Formula	Symmetry	Case	Method	Remark	Result
AsGaIn2Sb2	P3m1	uniaxial [1-100] strain of +1%	PBE	without LO-TO splitting	highest Γ-point phonon frequency 200 cm-1
intermetallic PtAgCu2	Pmm2	-	PET-OMat-S (machine-learned potential)	-	E_f 0.00 eV per atom
Li2SnBr4Cl2	I4/mmm	-	AM05	-	V/N 30.2 A^3/atom
intermetallic Mn3FeNi12	P4/mmm	under biaxial strain of +3% in the (001) plane	RPBE	-	average DOS within approximately ±0.4 eV of the Fermi level 0.884 states/eV per atom; spin polarization near the Fermi level -6.10 %; largest atomic spin magnetic moment 3.244 μ_B